DFT results

| formula | space group | functional | remark | magnetic moment per atom [μB/atom] |
|---|---|---|---|---|
| Dy1 S3 Sc1 | Pnma | r²SCANh | 4f moments left out | 0.0 |
| La1 Sc1 Te2 | R-3m | DFT-r2SCAN | - | 0.0 |
| Ca3 Hg3 Sb4 | P2_1/m | DFT-r2SCAN | - | 0.0 |
| Al3 As3 Cd1 Se1 | R3m | DFT-r2SCAN | - | 0.0 |
| Ge2 Li1 Zr2 | P4/mbm | DFT-r2SCAN | - | 0.0 |
| Ag2 Cl6 Sn1 | P-31m | r²SCAN+rVV10 | - | 0.0 |
| Be2 Mn1 Pt2 | Immm | DFT-r2SCAN | - | 0.0 |
| Hf1 N4 Zr2 | Imma | DFT-r2SCAN | - | 0.0 |
| NiAs-type BeTe | P63/mmc | r²SCAN+rVV10 | - | 0.0 |
| FeAl3 | P42/mnm | DFT-r2SCAN | - | 0.0 |
| In4 Se1 | I4/m | r²SCAN+rVV10 | - | 0.0 |
| AgCuHgZnBr6 | P2 | r²SCAN+rVV10 | - | 0.0 |
| ReIr | P-6m2 | DFT-r2SCAN | - | 0.0 |
| C10H8B2F2 | P-1 | r²SCAN+D4 | - | 0.0 |
| LiCaTiTaO6 | R3 | DFT-r2SCAN | - | 0.0 |
| RhAsSe | P213 | DFT-r2SCAN | - | 0.0 |
| Ba6 N2 Se3 | R-3c | DFT-HSE06 | - | 0.0 |
| BaMg2BiSb | P2/m | DFT-r2SCAN | - | 0.0 |
| YTe2 | P4/nmm | DFT-r2SCAN | - | 0.0 |
| ordered Na0.5Li0.5BC | Pbam | DFT-r2SCAN | - | 0.0 |
| Ba1 O8 Pb1 W2 | I-4 | r²SCAN+rVV10 | - | 0.0 |
| ordered RhGe0.5Si0.5Te | P2_1 | HSEsol | - | 0.0 |
| Ge2 Ru2 Sc1 | I4/mmm | DFT-r2SCAN | - | 0.0 |
| Al2 As4 Ge1 Zn1 | I-42m | DFT-r2SCAN | - | 0.0 |